First-principles data

We ran HSE06 on rhombohedral GST124 (GeSb2Te4) (R3m) and found that its calculated band gap is 0.46 eV.
When a silicon-for-arsenic substitution (site 2 of 3) in monoclinic InGaPAs (Pm) (1 out of 6) is calculated with PBE, the substitution energy is 1.35 eV.
We ran LAK on monoclinic In2HfSiO7 (Cm) and found that its electron effective mass is 0.41 electron masses.
When PtNiSi2 (Pmc21) is calculated with PBEsol, the density of states within about 0.2 eV of the Fermi level is 0.256 states/eV per atom.
When the (11-20) surface of GaAlNP (P3m1) (5.2 Å film) is calculated with LDA, the electron affinity is 4.42 eV.
We ran r2SCAN on cubic barium titanium oxide (Pm-3m) and found that its lattice constant a is 3.994 Å, its density is 6.077 g/cm³, its mean distance to the nearest neighbour is 2.162 Å and its mean distance from Ba to its 12 nearest neighbours is 2.824 Å. Experimentally, BaTiO3 (Pm-3m) has a = 4.012 Å (cubic perovskite, phase stable above 393 K) and a density of 6 g/cm³ (cubic perovskite).
When rhombohedral In3Ga2P4As (R3m) is calculated with PET-OMAD-S (machine-learned potential), the shear modulus (Hill average) is 32.49 GPa, the Young's modulus (Hill average) is 83.79 GPa, the elastic constant C11 is 113.3 GPa, the elastic constant C12 is 43.33 GPa, the elastic constant C13 is 38.16 GPa and the elastic constant C33 is 132.2 GPa.
We ran r2SCAN on SnSiO4 (Cmmm) and found that its calculated band gap is 2.48 eV.
When a 2D slab of monoclinic Sb4SSe3Te2 (Cm) (thickness of 2 layers) is calculated with rev-vdW-DF2 (remark: doubtful), the hole mass (harmonic mean over directions) is 0.732 m_e.
When tetragonal FeCoNi (I4mm) is calculated with r2SCAN, the density of states within about 0.2 eV of the Fermi level is 0.782 states/eV per atom, the mean Fermi velocity is 3.314 10⁵ m/s, the spin polarisation near the Fermi level is -68.16 % and the largest spin moment on one atom is 2.869 μB.
We ran PBEsol on InGaO3 (R3c) and found that its elastic constant C44 is 65.96 GPa, its Poisson's ratio (Hill average) is 0.312, its longitudinal speed of sound in a polycrystal is 6.285 km/s, its transverse speed of sound in a polycrystal is 3.283 km/s and its elastic Debye temperature is 491.3 K.
We ran HSE03 on wurtzite MgO (P63mc) and found that its calculated smallest direct gap is 4.835 eV. In experiments on MgO (rock-salt, Fm-3m), the band gap is 7.8 eV (approximate).
When a (001)-oriented surface of monoclinic cobalt diphosphide (CoP2) (P21/c) (film 10.2 angstroms in thickness) is calculated with PET-OMat-S (machine-learned potential), the surface energy is 1.01 J/m².
We ran AM05 on the (11-20) surface of CdZnSe2 (R3m) (6.2 Å film) (remark: doubtful: it includes the strain energy of another functional's geometry) and found that its surface energy is 0.35 J/m².
When the neutral germanium vacancy in tetragonal GeSi2C2Sn (I-4m2) (54-atom host supercell) is calculated with PBEsol, the mean outward shift of the defect site's first shell of neighbours is -0.248 Å and the largest shift of a host atom is 0.426 Å.
When a (11-20)-oriented surface of trigonal Al3PAs2 (P3m1) (film 4.0 angstroms in thickness) is calculated with PBE, the electron affinity is 3.71 eV.
We ran HSE06@PBE on a (10-10)-oriented surface of 6H-zinc(II) sulfide (film 10.9 angstroms in thickness) and found that its calculated smallest direct gap is 2.145 eV. In the lab, bulk ZnS (6H, P63mc) shows a band gap of 3.84 eV.
We ran PBEsol on InGaAl10As12 (Amm2) (remark: doubtful) and found that its mean electronic relative permittivity is 10.14 and its long-wavelength refractive index (mean over directions) is 3.185.
We ran PBEsol on a (010)-oriented surface of MnP-type platinum monogermanide (film 7.4 angstroms in thickness) and found that its surface energy is 1.39 J/m².
When a 2D slab of tetragonal Cu2STe (P4mm) (thickness of 3 layers) is calculated with PBE+D3, the density of states within about 0.2 eV of the Fermi level is 0.664 states/eV per atom.
When tetragonal PZT 50/50 (Pb2ZrTiO6) (P4mm) is calculated with PBE, the formation energy is -2.42 eV per atom.
We ran LDA on a (001)-oriented slab of NiCu (thickness ≈ 8 Å, indexed as {311} in the underlying cubic cell, Ag substituted for the outermost Cu) and found that its mean distance to the nearest neighbour is 2.407 Å, its height between the outermost atoms is 7.847 Å and its distance from a replaced site to the nearest atom of the rest of the film is 2.582 Å.
When a cobalt-for-silicon substitution (site 2 of 2) in rhombohedral Si4Ge3C (R3m) (doped at 1 in 16, biaxially strained by +3% in the (111) plane) is calculated with PBE (remark: doubtful: it includes the strain energy of another functional's geometry), the substitution energy is 0.54 eV.
We ran HSEsol on Li3Cl2I (I4/mmm) and found that its calculated smallest direct gap is 5.860 eV.
We ran r2SCAN on an indium-for-magnesium substitution in tetragonal MgZnO2 (P4/mmm) (1 out of 8) and found that its substitution energy is 4.87 eV.
We ran PBEsol on the neutral nitrogen vacancy in hexagonal hafnium mononitride (HfN) (P63/mmc) (36-atom host supercell) and found that its density of states within about 0.4 eV of the Fermi level is 0.260 states/eV per atom.
We ran PBEsol on a (010)-oriented slab of Ba2AlSb (thickness t ≈ 10 Å (ordered-cell indices), Bi substitution at the outermost Sb sites) and found that its density of states within about 0.2 eV of the Fermi level is 0.910 states/eV per atom.
When a 2D slab of trigonal NbBiCl (P3m1) (thickness of 3 layers) is calculated with LDA, the work function is 4.09 eV.
When rhombohedral Li2TaNbO6 (R3) is calculated with HSE06@PBE, the calculated band gap is 5.46 eV.
We ran r2SCAN on a neutral cadmium-on-aluminum antisite in cubic ZnCdAl4O8 (F-43m) (28-atom host supercell) (remark: doubtful) and found that its net spin moment of the cell is 1 μB.
When a (0001) film of LiNbO3 (about 9 Å thick, with Na for the outermost Li) is calculated with HSE06@PBE, the calculated band gap is 5.53 eV.
When tetragonal MnCoNi6 (P4/mmm) is calculated with r2SCAN, the magnetic moment is 1.27 μB per atom.